Calculated properties

RhTeBr (P2_1/m, monoclinic), ultrathin sheet, 2 layers; r²SCAN+rVV10; ionization potential (IP): 6.01 eV
(11-20)-oriented CdHg3S2Te2 surface (R3m, rhombohedral), 6.6 Å film; r²SCAN; ionization potential (IP): 5.51 eV
(110)-oriented Zn2OS surface (I-42d, tetragonal), 5.2 Å film; GGA-PBEsol; ionization potential (IP): 6.05 eV
Nb2W2O11 (R-3m, rhombohedral), ultrathin sheet, 2 layers; rVV10; ionization potential (IP): 9.01 eV
(100)-oriented CaCu2GeS4 surface (I-42m, tetragonal), 5.8 Å film; HSE; ionization potential (IP): 5.69 eV
HfS2 (Fd-3m), (001) surface, 5.1 Å film; LDA; ionization potential (IP): 6.19 eV
(11-20)-oriented InSbTe2 surface (R3m, rhombohedral), 6.4 Å film; WC; ionization potential (IP): 4.26 eV
caesium tetrachloroaluminate (CsAlCl4) (Pnma, orthorhombic), (100) face, 17.5 Å film; HSE; ionization potential (IP): 7.98 eV
(001)-oriented MgNiO3 surface (Pnma, orthorhombic), 9.7 Å film; vdW-DF3-opt1; ionization potential (IP): 6.20 eV
(11-20)-oriented MgCd2HgTe4 surface (R3m, rhombohedral), 11.5 Å film; WC; ionization potential (IP): 5.27 eV
GdS2 (P21/c), (001) surface, 11.6 Å film; GGA-PBEsol; ionization potential (IP): 5.06 eV
In2S2Se, ultrathin sheet; LAK; ionization potential (IP): 7.08 eV
(010)-oriented RbAgHgSe2 surface (C2/m, monoclinic), 6.6 Å film; HSE; ionization potential (IP): 4.80 eV
MoSeTe, P substituting for Te in a sheet, 1 in 12; HSE (remark: doubtful); ionization potential (IP): 5.40 eV
MgS2C2O6F6 (R-3, rhombohedral), ultrathin sheet, 2 layers; vdW-DF2; ionization potential (IP): 8.35 eV
(11-20)-oriented CsTbS2 surface (R-3m, rhombohedral), 4.1 Å film; HSE; ionization potential (IP): 5.56 eV
RbLiCl2 (Cmcm), (100) surface, 8.2 Å film; LDA; ionization potential (IP): 6.42 eV
dilithium metasilicate (Li2SiO3) (Cmc2_1, orthorhombic), (110) face, 4.7 Å film; r²SCAN; ionization potential (IP): 5.90 eV
LiCaGaN2 (P21/c), (010) surface, 6.9 Å film; r²SCAN; ionization potential (IP): 4.04 eV
(010)-oriented Na2PtS2 surface (Immm, orthorhombic), 13.2 Å film; GGA-PBEsol; ionization potential (IP): 4.64 eV
(11-20)-oriented KTlCl2 surface (R3m, rhombohedral), 8.7 Å film; mBEEF; ionization potential (IP): 6.10 eV
(11-20)-oriented Ga5N2P2Sb surface (R3m, rhombohedral), 7.3 Å film; HSE (remark: doubtful: this k-mesh is coarse for a metal); ionization potential (IP): 4.76 eV
(010)-oriented B5PAs2Sb2 surface (Imm2, orthorhombic), 6.9 Å film; HSE; ionization potential (IP): 5.25 eV
(100)-oriented CdZn2SeTe2 surface (I-4m2, tetragonal), 4.3 Å film; GGA-PBEsol; ionization potential (IP): 5.23 eV